DFT results

Formula, Space group, System, Method, Adsorption energy of COOH less that of HCOO by r2SCAN [eV]
GaAg₆Ge, P6̄m2, slab: large, DFT-r2SCAN, 0.83